{"formula": "tetragonal TiCuGeSi", "sg": "P4/nmm", "xc": "DFT (LDA)", "theoretical band gap E_g [eV]": 0.0}
{"formula": "monoclinic ordered In₀.₅Ga₀.₅S₀.₇₅Se₀.₂₅", "sg": "Cm", "xc": "HSE06+D3", "theoretical minimum direct band gap [eV]": 1.937}
{"formula": "tetragonal WPt₃CuAg", "sg": "I4/mmm", "xc": "EAM (force field)", "B_0 [GPa]": 199}
{"formula": "tetragonal Ba₂CoN₂(001) surface", "sg": "I4/mmm", "case": "19.0 Å thick film", "xc": "DFT-HSE06", "remark": "doubtful", "electron affinity (EA) [eV]": 1.0}